SrAg2GeS4 in I222, #23; r2SCAN+SOC (remark: The undoped crystal's own electrons and holes change the coefficient by 10 μV/K or more up to 10¹⁸ per cm³ at 900 K, and the second set's often at heavier doping and lower temperature too. Those values hang on the gap, and on giving electrons and holes the same relaxation time. r2SCAN usually makes a gap too narrow. HSE06 gives these bands a gap of 1.41 eV); intrinsic electrical conductivity in the a direction divided by the relaxation time at 600 K 0.0010 ×10¹⁸ per Ω m s; intrinsic electrical conductivity in the a direction divided by the relaxation time at 900 K 0.029 ×10¹⁸ per Ω m s; ratio of b-axis electrical conductivity to relaxation time at 600 K without doping 0.00078 ×10¹⁸ per Ω m s; ratio of b-axis electrical conductivity to relaxation time at 900 K without doping 0.022 ×10¹⁸ per Ω m s; intrinsic σ/τ along c at 600 K 0.00045 ×10¹⁸ per Ω m s; intrinsic σ/τ along c at 900 K 0.013 ×10¹⁸ per Ω m s
Si(CN2)2 (silicon dicarbodiimide) in Pn-3m, #224, N 1s level, reference: TiN, in space group 225; DFT-r2SCAN; E_B referred to the valence-band maximum (VBM) 397.49 eV; shift in binding energy 0.32 eV; initial-state component of the XPS chemical shift -2.39 eV; final-state relaxation component of ΔBE 2.71 eV
RhAs2 in P21/c, at 300 K; DFT-r2SCAN; phonon frequency below which 50% of the heat is carried for a grain size of 100 nm 111 cm⁻¹; phonon frequency below which 90% of the heat is carried for a grain size of 100 nm 198 cm⁻¹
BaSr3Sb2O in I4mm, electrons; r2SCAN+SOC (remark: The undoped crystal's own electrons and holes change the coefficient by 10 μV/K or more up to 10¹⁸ per cm³ at 900 K, and the second set's often at heavier doping and lower temperature too. Those values hang on the gap, and on giving electrons and holes the same relaxation time. r2SCAN usually makes a gap too narrow. HSE06 gives these bands a gap of 1.13 eV); (S²σ/τ)_max at T = 300 K 2.7 ×10¹⁰ W/(m K² s); (S²σ/τ)_max at T = 600 K 7.0 ×10¹⁰ W/(m K² s); (S²σ/τ)_max at T = 900 K 12 ×10¹⁰ W/(m K² s)
Dy3InN in Pm-3m; DFT-r2SCAN; average second-order on-site IFC of Dy atoms 126 N/m; average second-order on-site IFC of In atoms 78 N/m; average second-order on-site IFC of N atoms 138 N/m
AlSiSe in R-3m, #166, CB electrons; HSE06+SOC; Seebeck coefficient S at T = 600 K and doping concentration 1e+18 cm⁻³ -624 uV/K; Seebeck coefficient S at T = 600 K and doping concentration 1e+19 cm⁻³ -426 uV/K; Seebeck coefficient S at T = 600 K and doping concentration 1e+20 cm⁻³ -233 uV/K; Seebeck coefficient S at T = 600 K and doping concentration 1e+21 cm⁻³ -74 uV/K
copper chromium fluoride CuCrF6 in R-3, #148; r2SCAN+U; rms atomic displacement of copper per Cartesian direction at 298 K 0.074 angstrom; rms atomic displacement of chromium per Cartesian direction at 298 K 0.072 angstrom; rms atomic displacement of fluorine per Cartesian direction at 298 K 0.098 angstrom
ZnMoO4 (zinc molybdenum oxide) in C2/c, #15, CB electrons; HSE06+SOC; Seebeck coefficient S at T = 900 K and doping concentration 1e+18 cm⁻³ -776 uV/K; Seebeck coefficient S at T = 900 K and doping concentration 1e+19 cm⁻³ -578 uV/K; Seebeck coefficient S at T = 900 K and doping concentration 1e+20 cm⁻³ -380 uV/K; Seebeck coefficient S at T = 900 K and doping concentration 1e+21 cm⁻³ -186 uV/K
lanthanum scandium oxide La3ScO6 in Cmc21, #36; DFT-r2SCAN (remark: signs depend on the cell's orientation); ionic part of the EO coefficient r33 2.72 pm/V; ionic part of the EO coefficient r23 -1.98 pm/V; ionic part of the EO coefficient r51 -0.94 pm/V; ionic part of the EO coefficient r13 -0.93 pm/V; ionic part of the EO coefficient r42 -0.69 pm/V
Ga5P3Te3 in Pmm2, #25; r2SCAN+rVV10; phonon band centre 191 cm⁻¹; first-moment Debye temperature 367 K; largest phonon DOS gap 77 cm⁻¹; zero-point vibrational energy 35.6 meV per atom; isochoric specific heat capacity (298 K) 0.305 J g⁻¹ K⁻¹
strontium gold sulfide SrAu2S2 in I41/amd, #141; r2SCAN+rVV10; rms atomic displacement of strontium per Cartesian direction at 0 K 0.048 angstrom; rms atomic displacement of gold per Cartesian direction at 0 K 0.042 angstrom; rms atomic displacement of sulfur per Cartesian direction at 0 K 0.054 angstrom
Bi3SbTe6 in R-3m, at 300 K; r2SCAN+rVV10; median v_g (heat carriers, lowest-κ direction) 0.86 km s⁻¹; median heat-carrier lifetime in the least thermally conductive direction 63 ps